{"compound": "Ga₂ZnSiSb₄", "space_group": "I4̄2m", "method": "HSE06+D3", "computed band gap [eV]": 1.08}
{"compound": "Zr₃Ca₂O₈", "space_group": "Pm", "method": "r2SCAN meta-GGA", "computed band gap [eV]": 4.22}
{"compound": "chalcopyrite-type zinc germanium phosphide", "method": "evGW0", "computed band gap [eV]": 2.07, "measured": "band gap = 2.2 eV (chalcopyrite, 0 K, direct)"}
{"compound": "Al₂HgTe₄", "space_group": "I4̄2m", "method": "HSE06 hybrid DFT", "computed band gap [eV]": 1.87}
{"compound": "SrMn4O8", "space_group": "I4/m", "method": "PBE+U", "computed band gap [eV]": 0.00}
{"compound": "Bi11Sb", "space_group": "Cm", "method": "HSE06 hybrid DFT", "computed band gap [eV]": 0.00}
{"compound": "Al₄Ni₄La₈I₃", "space_group": "P6̄m2", "method": "r2SCAN meta-GGA", "computed band gap [eV]": 0.00}
{"compound": "Mg₂SbN₃", "space_group": "Cc", "method": "HSE06 hybrid DFT", "computed band gap [eV]": 2.48}
{"compound": "Fe₂O₃ (ferric oxide)", "space_group": "P6₃/mmc", "method": "r2SCAN+U", "computed band gap [eV]": 1.87, "measured": "Fe2O3 (α, R-3c): band gap = 2.2 eV (pure)"}
{"compound": "β-BiKP₂Se₆", "method": "HSE06 hybrid DFT", "computed band gap [eV]": 2.51}
{"compound": "SrSiH₂", "space_group": "P2₁/m", "method": "HSE06 hybrid DFT", "computed band gap [eV]": 0.00}
{"compound": "Pb2ZnF6", "space_group": "C2/c", "method": "HSE06 hybrid DFT", "computed band gap [eV]": 5.87}